First-principles data

r²SCAN+rVV10 gives CF adsorbed on Cl-terminated Si(100)-(2×1) with one Cl per dimer atom (coverage 0.85 per nm², intact) (remark: the gap nearly closes, so it's sensitive to the cell and method; at best metastable, as a reacted form is lower in r2SCAN+rVV10) an adsorption-induced deformation energy of the surface of 1.28 eV, an adsorbate strain energy (distortion/interaction analysis) of 0.03 eV, an interaction energy of the deformed adsorbate and surface of -2.33 eV, a nonlocal correlation contribution to the adsorption energy (dispersion) of -0.20 eV, a change in zero-point energy upon adsorption of 0.08 eV and a maximum harmonic frequency of the adsorbate of 1144 cm⁻¹.

r²SCAN+rVV10 predicts that pyridine adsorbed on hydroxylated monoclinic HfO2(001), with 7.6 bridging OH per nm² (coverage 0.95 per nm², intact) has an adsorption-induced deformation energy of the surface of 0.46 eV, an adsorbate strain energy (distortion/interaction analysis) of 0.02 eV, an interaction energy of the deformed adsorbate and surface of -1.61 eV and a nonlocal correlation contribution to the adsorption energy (dispersion) of -0.41 eV.

r²SCAN+rVV10 predicts that MeCpH adsorbed on α-cristobalite SiO2(101) with 4.9 single silanols per nm² (coverage 0.61 per nm², intact) has an adsorption-induced deformation energy of the surface of 0.12 eV, an adsorbate strain energy (distortion/interaction analysis) of 0.01 eV, an interaction energy of the deformed adsorbate and surface of -0.79 eV and a nonlocal correlation contribution to the adsorption energy (dispersion) of -0.28 eV.

r²SCAN+rVV10 predicts that Te(tBu)2 adsorbed on hydroxylated α-Al2O3(0001), with 15.3 bridging OH per nm² (coverage 0.73 per nm², intact) has an adsorption-induced deformation energy of the surface of 0.05 eV, an adsorbate strain energy (distortion/interaction analysis) of 0.02 eV, an interaction energy of the deformed adsorbate and surface of -0.90 eV and a nonlocal correlation contribution to the adsorption energy (dispersion) of -0.50 eV.